Q: What does DFT-r2SCAN give for an O atom (bonded to 2 In and 1 Ga at 1.91 to 2.18 Å) in a-InGaZnO4 cooled at a rate of 3 × 10¹² K/s (no defects, quench #7) (remark: such values missed their lab check; a learned potential made the glass; the sign means little, as η is near 1)?
A: The ¹⁷O quadrupolar coupling constant C_Q is -3.91 MHz and the ηQ is 0.94.